Simulation summary

a-Ga-Zn-O (cation ratio Ga:Zn = 5:1), Ga atom (bonded to 4 O; 3.25 Å from the defect) at interstitial H (charge -1; as a hydroxyl; nearest metals Ga at 2.5 Å, Zn at 2.6 Å, Ga at 2.7 Å, Zn at 2.8 Å and Ga at 3.0 Å) / r2SCAN meta-GGA (remark: such values missed their lab check; a learned potential made the glass; metals trap two of the electrons) / NQCC C_Q for Ga-71 12.7 MHz / asymmetry parameter of the nuclear quadrupole interaction 0.61
a-Ga-Zn-O (cation ratio Ga:Zn = 2:1), Ga atom (bonded to 4 O; 3.51 Å from the defect) at an O vacancy (charge +2; the missing O was bonded to 2 Ga and 1 Zn; nearest metals Ga at 1.8 Å, Zn at 2.3 Å, Ga at 2.4 Å, Ga at 3.1 Å and Ga at 3.1 Å) / LAK on r2SCAN geometries (remark: such values missed their lab check; a learned potential made the glass) / NQCC C_Q for Ga-71 27.4 MHz
Ga₂O₃ with an amorphous structure, Ga atom (bonded to 5 O; to 4 O without the defect; 2.70 Å from the defect) at interstitial H (charge -1; as a hydroxyl; nearest metals Ga at 2.5 Å, Ga at 2.5 Å, Ga at 2.7 Å, Ga at 2.9 Å and Ga at 3.1 Å) / LAK on r2SCAN geometries (remark: such values missed their lab check; a learned potential made the glass; metals trap two of the electrons) / NQCC C_Q for Ga-71 -19.2 MHz
a-Ga-Zn-O (cation ratio Ga:Zn = 1:5), Ga atom (bonded to 4 O at 1.82 to 1.88 Å) (the lower in coupling of 2 such), defect-free, quenched sample 7 / HSE06 on r2SCAN geometries (remark: such values missed their lab check; a learned potential made the glass) / NQCC C_Q for Ga-71 9.8 MHz
a-InGaZnO (In:Ga:Zn = 1:3:6), Ga atom (bonded to 4 O at 1.81 to 1.94 Å), defect-free, quenched sample 6 / HSE06 on r2SCAN geometries (remark: such values missed their lab check; a learned potential made the glass) / NQCC C_Q for Ga-71 19.5 MHz
amorphous In-Ga-Zn oxide (In:Ga:Zn = 3:2:1), Ga atom (bonded to 4 O; 3.90 Å from the defect) at interstitial H (charge -1; as H on metal; nearest metals In at 1.8 Å, Ga at 1.9 Å, Ga at 2.3 Å, In at 2.6 Å and Ga at 3.7 Å) / LAK on r2SCAN geometries (remark: such values missed their lab check; a learned potential made the glass; usually not the lowest form at this charge; includes a lasting rearrangement of the glass) / NQCC C_Q for Ga-71 15.6 MHz
amorphous Ga-Zn oxide (Ga:Zn = 1:1), Ga atom (bonded to 4 O at 1.77 to 1.91 Å), defect-free, quenched sample 8 / r2SCAN meta-GGA (remark: such values missed their lab check; a learned potential made the glass) / NQCC C_Q for Ga-71 -17.3 MHz / asymmetry parameter of the nuclear quadrupole interaction 0.65
amorphous In-Ga-Zn oxide (In:Ga:Zn = 1:3:2), Ga atom (bonded to 4 O; 3.67 Å from the defect) at an O vacancy holding one H (charge +1; as H on metal; the missing O was bonded to 1 Ga and 3 Zn; nearest metals Zn at 1.9 Å, Zn at 1.9 Å, Ga at 2.4 Å, Zn at 3.0 Å and Ga at 3.4 Å) / LAK on r2SCAN geometries (remark: such values missed their lab check; a learned potential made the glass) / NQCC C_Q for Ga-71 -20.7 MHz